First-principles data

Calculations on the Al primary knock-on atom (PKA) in aluminum antimonide (AlSb) (F4̄3m, no. 216) (bonded to 4 Sb, 144-atom cell at 0 K, kicked about 3° off [-1-1-1], 68° from pointing at a bonded neighbour, on a line that passes 2.3 Å from the Sb atom 4.6 Å ahead) with r2SCAN molecular dynamics yield a greatest distance of the primary recoil atom from its original site for an initial kinetic energy of 14.3 eV of 6.23 angstrom, a greatest distance of the primary recoil atom from its original site for an initial kinetic energy of 17.2 eV of 6.33 angstrom, a greatest distance of the primary recoil atom from its original site for an initial kinetic energy of 20.6 eV of 6.42 angstrom, a greatest distance of the primary recoil atom from its original site for an initial kinetic energy of 22.6 eV of 6.47 angstrom and a greatest distance of the primary recoil atom from its original site for an initial kinetic energy of 24.8 eV of 6.51 angstrom.

Calculations on the Si primary knock-on atom (PKA) in silicon nitride (Si₃N₄) (β-Si3N4 structure, bonded to 4 N, 182-atom cell at 0 K, kicked about 3° off [0001], 31° from pointing at a bonded neighbour, on a line that passes 0.1 Å from the Si atom 2.9 Å ahead) with r2SCAN molecular dynamics yield a greatest distance of the primary recoil atom from its original site for an initial kinetic energy of 106 eV of 2.75 angstrom.